RbNdSe₂(101̄4) covered by cubic CuI(110) by r2SCAN+rVV10 with HSE06 band edges (remark: 4f levels left out) -> valence band offset ΔEv (positive if lower in the substrate) 1.03 eV, conduction band offset ΔEc (positive if lower in the substrate) 1.08 eV
RuO₂(100) contact on hexagonal MoTe₂(0001) by r2SCAN+rVV10 with HSE06 band edges (remark: this method failed a lab check: a barrier's change between two metals on one substrate) -> n-type barrier height 0.982 eV, p-type barrier height 0.227 eV
Sr₄As₂O(001) covered by KBr(100) by r2SCAN+rVV10 with HSE06 band edges -> valence band offset ΔEv (positive if lower in the substrate) -3.35 eV, conduction band offset ΔEc (positive if lower in the substrate) 0.418 eV
a-LaPO₄/GaN stack by DFT-r2SCAN (remark: a learned potential made the glass) -> dielectric film density 4.29 g/cm³, relative permittivity of the insulating film at optical frequencies 3.01
cubic CdS(110)/MgTe₂O₅(001) stack by r2SCAN+rVV10 -> work of separation per unit area 0.325 J/m², minimum distance across the interface d_min 2.37 angstrom, dipole potential step across the interface 0.936 eV
SrS(100)/Mg₂NF(001) stack, fit 2 by r2SCAN+rVV10 -> work of separation per unit area 0.593 J/m², minimum distance across the interface d_min 2.64 angstrom, dipole potential step across the interface -0.492 eV
Au(111) contact on CaWO₄(101), fit 2 by r2SCAN+rVV10 with HSE06 band edges (remark: this method failed a lab check: a barrier's change between two metals on one substrate) -> n-type barrier height 3.10 eV, p-type barrier height 2.48 eV
WSe₂(0001) covered by LaOCl(001) by r2SCAN+rVV10 with HSE06 band edges -> valence band offset ΔEv (positive if lower in the substrate) -2.93 eV, conduction band offset ΔEc (positive if lower in the substrate) 1.26 eV
monolayer SnO on Pt(111) by r2SCAN+rVV10 (remark: the sheet didn't stay whole) -> unrelaxed work of adhesion 2.48 J/m², interface distance d 2.21 angstrom, contact work function 5.87 eV, sheet-induced vacuum level shift -1.86 eV
Au(111)/NaInS₂(101̄4) stack by r2SCAN+rVV10 (remark: this method failed a lab check: work of separation) -> work of separation per unit area 0.695 J/m²
BeV₃Hf₃Ge₂ (#189) by DFT-PBEsol -> B0 158 GPa
Pt deposited on Ge(001) by DFT-r2SCAN -> interfacial energy γ -2.16 J/m²
Sc2Mg2N (P-3m1) by vdW-DF-cx -> E_form -0.87 eV/atom
CsF(110)/Bi₂Al₄O₉(100) stack by r2SCAN+rVV10 -> work of separation per unit area 0.593 J/m², minimum distance across the interface d_min 2.54 angstrom, dipole potential step across the interface -0.658 eV
ZnGa₂O₄(110) covered by cubic CdS(110) by r2SCAN+rVV10 with HSE06 band edges -> valence band offset ΔEv (positive if lower in the substrate) 1.36 eV, conduction band offset ΔEc (positive if lower in the substrate) -0.947 eV
Au(111)/TaON(100) stack by r2SCAN+rVV10 (remark: this method failed a lab check: work of separation) -> work of separation per unit area 0.790 J/m²